Sc2AlN in P63/mmc, neutral Al vacancy, Al-rich by DFT (r2SCAN) -> defect formation energy 1.93 eV
Zn4GaAl5Se12 in P1, (12-2) surface by DFT (r2SCAN) (remark: perhaps lowered by a distortion) -> surface energy 0.49 J/m2
ScHf5Pd16Si7 in P4/mmm, (101) surface by DFT (r2SCAN) -> surface energy 1.82 J/m2
RbSiH2F3 in R3m by r2SCAN+rVV10 -> volume 16.9 Å³/atom
Mg2CdSeS2 in Cmc21 by DFT (r2SCAN) -> electronic permittivity by r2SCAN 4.45
Zr5Ir3Au7 in Imm2 by DFT (r2SCAN) -> density 14.76 g/cm³, energy above competing phases 50 meV/atom, cohesive energy 5.59 eV/atom, states at Fermi level 0.42 per eV per atom
Cu3MoAsSe3 in Pma2 by DFT (r2SCAN) -> energy of formation -0.33 eV/atom
Pb3UO6 in C2/c by DFT (r2SCAN) -> calculated least direct gap 1.96 eV
KBa4AuS4 in I4/mmm by DFT (r2SCAN) -> net moment 0.00 μB/atom
Mg24Zn4CrV3O32 in C2/m by r2SCAN+U -> calculated band gap 0.85 eV
Bi12AuTa3O28 in P1, (100) surface by DFT (r2SCAN) (remark: perhaps lowered by a distortion) -> surface energy 0.65 J/m2
ZrTe2 in Pnma by DFT (r2SCAN) -> shear modulus 24 GPa, Young's modulus 61 GPa